Calculated properties

Q: What does LAK on r2SCAN geometries give for a Zn atom (bonded to 4 O; 3.55 Å from the defect) at an O vacancy holding two H (charge +2; as one H on metal and a hydroxyl; the missing O was bonded to 1 Ga and 3 Zn; nearest metals Zn at 1.7 Å, Zn at 2.0 Å, Zn at 2.9 Å, Ga at 3.0 Å and Zn at 3.1 Å) in amorphous Ga-Zn oxide (Ga:Zn = 1:2) (remark: such values missed their lab check; a learned potential made the glass; includes a lasting rearrangement of the glass)?
A: The ⁶⁷Zn quadrupole coupling constant (C_Q) is -42.3 MHz.

Task: estimate the DFT (r2SCAN) result for a Zn atom (bonded to 3 O; to 4 O without the defect; 1.71 Å from the defect) at an O vacancy with one H 2.7 Å away (charge -1; as H on metal; the missing O was bonded to 4 Zn; the metals nearest to the vacant site are Zn at 1.6 Å, Zn at 1.7 Å, Zn at 1.7 Å, Zn at 2.8 Å and Zn at 3.1 Å) in amorphous In-Zn mixed oxide with a molar In-to-Zn ratio of 1:5 (remark: such values missed their lab check; a learned potential made the glass; metals trap two of the electrons, and in HSE06 such forms are almost never as stable as charge +1).
Answer: ⁶⁷Zn quadrupole coupling constant (C_Q) 16.2 MHz and EFG asymmetry parameter η 0.05